Compound  System  Functional  Result
gaseous BF2(OH2)⁻  singlet, in loosely held pieces, anion of: aquadifluoroboron  ωB97X-D3(BJ)  shortest B–F distance 1.389 Å; distance between B and O 3.105 Å
gaseous BF3(OH2)  -  PBE0-D3(BJ)  shortest B-F bond in the coordination sphere of the central atom 1.337 Å; maximum B-F distance between the central atom and its ligands 1.352 Å; d_B-O (central atom-ligand bond) 1.777 Å; IAO atomic charge at the B centre 0.96 e; QTAIM atomic charge q(B) at the central atom 2.47 e